DFT results

DFT-PBE predicts that Cs2CuBiCl6 (space group P4/mmm) has a formation energy per atom of -1.29 eV/atom.